DFT results

InLu3Mg2 [Cmmm, No. 65] / MS0 / N(E) within ~0.2 eV of E_F 0.684 states/eV per atom
ordered MgS0.25Se0.75 [Amm2, No. 38] / PET-OMAD-S (machine-learned potential) / mean atomic volume 25.2 A^3/atom
Ge2Os2Y [I4/mmm, No. 139] / PBEsol / frequency of the lowest Γ-point optical mode (negative values denote imaginary frequencies) 83.14 1/cm
ordered MoS1.5Te0.5, sheet / PBEsol (remark: doubtful) / electron affinity (EA) 4.54 eV
ruthenium(VIII) oxide [C2/c, No. 15], under 1.5 GPa pressure / GW (G₀W₀@r2SCAN) / theoretical lowest direct band-gap energy E_dir 5.242 eV / optical transition energy (median) 8.208 eV
ordered Ga0.5Al0.5P0.25Sb0.75 [P1, No. 1], P1 ordering, 42% unlike pairs / r2SCAN / average electron effective mass 0.12 m0
F10Rb4TiV [C2/m, No. 12] / vdW-DF-C09 (remark: doubtful: it includes the strain energy of another functional's geometry) / ΔE_f -3.33 eV per atom
CuO4SnZn2 [Imm2, No. 44] / rev-vdW-DF2 / mean atomic volume 15.8 A^3/atom